{"formula": "orthorhombic VW2Si2Ge", "sg": "Cmmm, No. 65", "xc": "r2SCAN meta-GGA", "V/N [A^3/atom]": 14.2}
{"formula": "tetragonal GeTe2 (germanium ditelluride)", "sg": "I4/mmm, No. 139", "xc": "SCAN+rVV10", "remark": "doubtful", "electronic DOS in a window of about ±0.2 eV centered on the Fermi energy [states/eV per atom]": 0.398}
{"formula": "trigonal GaIn2N3", "sg": "P-3m1, No. 164", "case": "+2% (0001) biaxial strain", "xc": "DFT (PBEsol)", "E(ε) − E(0) [meV per atom]": 11.32, "average of the two in-plane principal stresses (tension taken as positive) [GPa]": 7.813}
{"formula": "SrCu2O2", "sg": "I41/amd", "case": "-1% uniaxial strain along [001]", "xc": "r2SCAN+D4", "εs": 13.9}
{"formula": "Sr2Ag6AlGa3", "sg": "P-6m2", "xc": "PET-OMat-S (machine-learned potential)", "V/N [A^3/atom]": 21.3}
{"formula": "hexagonal Fe3SnGe2", "sg": "P6/mmm, No. 191", "case": "uniaxial strain ∥ [11-20]: -1.5%, transverse dimensions constant", "xc": "SevenNet-l3i5 (machine-learned potential)", "E(ε) − E(0) [meV per atom]": 2.007, "stress along the uniaxial loading direction (positive for tension) [GPa]": -2.905}
{"formula": "Ba4Mg3ZnAl2", "sg": "Cm", "xc": "HSE06 hybrid DFT", "theoretical energy band gap [eV]": 0.00}
{"formula": "orthorhombic AlIn3NSb3", "sg": "Amm2, No. 38", "xc": "HSE06 hybrid DFT", "theoretical energy band gap [eV]": 0.00}
{"formula": "rhombohedral Sn2CdAs2", "sg": "R-3m, No. 166", "xc": "BEEF-vdW", "remark": "without LO-TO splitting", "top zone-centre optical mode [cm-1]": 167}
{"formula": "hexagonal SnCoIn2", "sg": "P63/mmc, No. 194", "xc": "BLYP", "electronic DOS in a window of about ±0.2 eV centered on the Fermi energy [states/eV per atom]": 0.749, "spin polarization around the Fermi energy [%]": -8.91, "largest local spin magnetic moment μ_spin [μB]": 0.602}
{"formula": "orthorhombic WTi3O8", "sg": "Immm, No. 71", "xc": "HSE12", "net spin moment [μB per atom]": 0.17}
{"formula": "tetragonal W2YNaO8", "sg": "I-4, No. 82", "xc": "r2SCAN meta-GGA", "V/N [A^3/atom]": 12.6}
{"formula": "monoclinic SnIrSe4", "sg": "C2/m, No. 12", "case": "biaxially strained by +1.6% in the (100) plane, cell otherwise fixed", "xc": "rVV10", "electronic DOS in a window of about ±0.2 eV centered on the Fermi energy [states/eV per atom]": 0.706, "E(ε) − E(0) [meV per atom]": 5.603, "average of the two in-plane principal stresses (tension taken as positive) [GPa]": 2.220}
{"formula": "tetragonal In2ZnSc", "sg": "P4/mmm, No. 123", "xc": "TPSS", "remark": "doubtful: it includes the strain energy of another functional's geometry", "E_form [eV/atom]": -0.34}
{"formula": "BaAg2PtSi", "sg": "I4mm", "xc": "r2SCAN meta-GGA", "electronic DOS in a window of about ±0.2 eV centered on the Fermi energy [states/eV per atom]": 0.519, "direction-averaged Drude plasma frequency [eV]": 3.892, "ωp (basal plane) [eV]": 4.018, "Drude plasma frequency for light polarized along c [eV]": 3.629, "ρ0λ averaged over transport directions [10⁻¹⁶ Ω m²]": 17.07, "in-plane ρ0 × λ (⊥ c) [10⁻¹⁶ Ω m²]": 15.88}
{"formula": "spinel nickel orthogermanate", "case": "at a pressure of 8 GPa", "xc": "DFT (PBEsol)", "remark": "without LO-TO splitting", "top zone-centre optical mode [cm-1]": 713}